Simulation summary

Cd2SnO4 [Pbam], Li substituting for Sn, 1 in 4 by r2SCAN -> M<sub>tot</sub> per cell 3 μ_B, largest local magnetic moment (spin contribution) 0.409 μ_B
ordered Sr<sub>0.5</sub>Ca<sub>0.5</sub>O<sub>2</sub>(010) surface [C2/m], 7.1 Å thick layer by vdW-DF3-opt1 -> ionization potential (IP) 3.63 eV
Ni<sub>7</sub>Ir<sub>3</sub> [C2/m] by SevenNet-l3i5 (machine-learned potential) -> B<sub>0</sub> 255 GPa
Pt<sub>3</sub>HfSe<sub>6</sub>Te<sub>2</sub> [P3m1], Bi<sub>Se</sub> (site 2 of 6), on 1 of 18 sublattice sites by HISS -> mean density of states in a window of roughly ±0.4 eV centred on E<sub>F</sub> 0.169 states/eV per atom